Simulation summary

a single Co adatom on Rh(100) | DFT (PBEsol) (remark: the same calculation in r2SCAN+rVV10 missed its lab check on metal adatoms) | adatom adsorption energy, E_ads = E(slab+atom) − E(slab) − E(atom) -5.037 eV
isolated Ru adatom on W(110) with 25% Mn in the top layer | RPBE (remark: the same calculation in r2SCAN+rVV10 missed its lab check on metal adatoms; the added element's arrangement is assumed) | adatom adsorption energy, E_ads = E(slab+atom) − E(slab) − E(atom) -6.145 eV
a single Ru adatom on Mo(110) with Ga in a quarter of its top layer | DFT (PBEsol) (remark: the same calculation in r2SCAN+rVV10 missed its lab check on metal adatoms; the added element's arrangement is assumed) | adatom adsorption energy, E_ads = E(slab+atom) − E(slab) − E(atom) -6.739 eV
isolated Cu adatom on Ta(110) with 25% Sb in the top layer | RPBE (remark: the same calculation in r2SCAN+rVV10 missed its lab check on metal adatoms; probably depends on the cell's size; the added element's arrangement is assumed) | adatom adsorption energy, E_ads = E(slab+atom) − E(slab) − E(atom) -2.971 eV
a single Rh adatom on bare AlN(10-10) | rev-vdW-DF2 (remark: the same calculation in r2SCAN+rVV10 missed its lab check on metal adatoms) | adatom adsorption energy, E_ads = E(slab+atom) − E(slab) − E(atom) -3.675 eV
isolated F adatom on the clean p(2×2) buckled-dimer Si(100) surface | DFT (PBEsol) (remark: not checked against measurements) | adatom adsorption energy, E_ads = E(slab+atom) − E(slab) − E(atom) -5.737 eV
a single Ru adatom on Cu(111) with Bi in a quarter of its top layer | DFT (PBEsol) (remark: the same calculation in r2SCAN+rVV10 missed its lab check on metal adatoms; the adatom is metastable, as it's lower once it enters or rearranges the surface; functionals disagree on its spin; the added element's arrangement is assumed) | adatom adsorption energy, E_ads = E(slab+atom) − E(slab) − E(atom) -4.624 eV
single Mn atom adsorbed on monolayer 1T-HfS2 | DFT (PBEsol) (remark: the same calculation in r2SCAN+rVV10 missed its lab check on metal adatoms) | adatom adsorption energy, E_ads = E(slab+atom) − E(slab) − E(atom) -3.407 eV
single ruthenium adatom on ruthenium (0001) with molybdenum on a quarter of the top-layer lattice sites | DFT (PBEsol) (remark: the same calculation in r2SCAN+rVV10 missed its lab check on metal adatoms; the added element's arrangement is assumed) | adatom adsorption energy, E_ads = E(slab+atom) − E(slab) − E(atom) -6.433 eV
lone Ce ad-atom on Ag(111) | RPBE (remark: the same calculation in r2SCAN+rVV10 missed its lab check on metal adatoms) | adatom adsorption energy, E_ads = E(slab+atom) − E(slab) − E(atom) -2.619 eV
isolated Cu adatom on Co(0001) with 25% Ag in the top layer | RPBE (remark: the same calculation in r2SCAN+rVV10 missed its lab check on metal adatoms; the added element's arrangement is assumed) | adatom adsorption energy, E_ads = E(slab+atom) − E(slab) − E(atom) -2.795 eV
a single F adatom on bare GaN(10-10) | DFT (PBEsol) (remark: not checked against measurements) | adatom adsorption energy, E_ads = E(slab+atom) − E(slab) − E(atom) -3.943 eV
one adsorbed H atom on the bare (100) surface of TiN | rev-vdW-DF2 (remark: not checked against measurements) | adatom adsorption energy, E_ads = E(slab+atom) − E(slab) − E(atom) -2.175 eV
lone Ru ad-atom on Ti(0001) | DFT (PBEsol) (remark: the same calculation in r2SCAN+rVV10 missed its lab check on metal adatoms; the program warned about an electronic state) | adatom adsorption energy, E_ads = E(slab+atom) − E(slab) − E(atom) -7.965 eV
Ru/V(110) (single adatom) | DFT (PBEsol) (remark: the same calculation in r2SCAN+rVV10 missed its lab check on metal adatoms) | adatom adsorption energy, E_ads = E(slab+atom) − E(slab) − E(atom) -7.673 eV
lone Cu ad-atom on Mg(0001) | RPBE (remark: the same calculation in r2SCAN+rVV10 missed its lab check on metal adatoms) | adatom adsorption energy, E_ads = E(slab+atom) − E(slab) − E(atom) -2.206 eV
a single Ru adatom on one layer of pseudomorphic Rh on Ir(111) | r²SCAN+rVV10 (remark: this method missed its lab check on metal adatoms; the added element's arrangement is assumed) | adatom adsorption energy, E_ads = E(slab+atom) − E(slab) − E(atom) -4.638 eV
lone Ti ad-atom on Al(111) | DFT (PBEsol) (remark: the same calculation in r2SCAN+rVV10 missed its lab check on metal adatoms) | adatom adsorption energy, E_ads = E(slab+atom) − E(slab) − E(atom) -3.709 eV
a single Ta adatom on bare β-Mo2N(001) | rev-vdW-DF2 (remark: the same calculation in r2SCAN+rVV10 missed its lab check on metal adatoms; the adatom is metastable, as it's lower once it enters or rearranges the surface) | adatom adsorption energy, E_ads = E(slab+atom) − E(slab) − E(atom) -6.474 eV
single N adatom on monolayer MoS2 | r²SCAN+rVV10 (remark: not checked against measurements; the adatom is metastable, as it's lower once it enters or rearranges the surface) | adatom adsorption energy, E_ads = E(slab+atom) − E(slab) − E(atom) -1.121 eV
a single Mn adatom on monolayer WSe2 | DFT (PBEsol) (remark: the same calculation in r2SCAN+rVV10 missed its lab check on metal adatoms) | adatom adsorption energy, E_ads = E(slab+atom) − E(slab) − E(atom) -0.799 eV
a single Co adatom on graphene | rev-vdW-DF2 (remark: the same calculation in r2SCAN+rVV10 missed its lab check on metal adatoms; functionals disagree on its spin) | adatom adsorption energy, E_ads = E(slab+atom) − E(slab) − E(atom) -1.155 eV
a single Au adatom on bare θ-TaN(0001), ending in Ta | r²SCAN+rVV10 (remark: this method missed its lab check on metal adatoms; the program warned about an electronic state; the slab's magnetism may be an artefact) | adatom adsorption energy, E_ads = E(slab+atom) − E(slab) − E(atom) -4.724 eV
lone nickel adatom on Ni(110) | RPBE (remark: the same calculation in r2SCAN+rVV10 missed its lab check on metal adatoms) | adatom adsorption energy, E_ads = E(slab+atom) − E(slab) − E(atom) -3.743 eV
a single Cu adatom on bare InAs(110) | DFT (PBEsol) (remark: the same calculation in r2SCAN+rVV10 missed its lab check on metal adatoms; the adatom is metastable, as it's lower once it enters or rearranges the surface) | adatom adsorption energy, E_ads = E(slab+atom) − E(slab) − E(atom) -2.580 eV
single W adatom on monolayer WS2 | DFT (PBEsol) (remark: the same calculation in r2SCAN+rVV10 missed its lab check on metal adatoms; the adatom is metastable, as it's lower once it enters or rearranges the surface) | adatom adsorption energy, E_ads = E(slab+atom) − E(slab) − E(atom) -1.875 eV